Calculated properties

rhombohedral VPbO₂ in R3̄m, no. 166, +3% uniaxial strain along [1-100], other dimensions held | PBEsol | electronic DOS in a window of about ±0.2 eV centered on the Fermi energy 0.942 states/eV per atom | Fermi-surface average of vF 2.192 10⁵ m/s | spin polarisation near the Fermi level 90.26 % | max. atomic spin moment ms 1.496 μB | uniaxial normal stress (compression negative) 4.086 GPa
ScCo2Sn in Fm-3m | HSE06 (remark: doubtful; without LO-TO splitting) | highest optical phonon frequency at Γ 259 cm⁻¹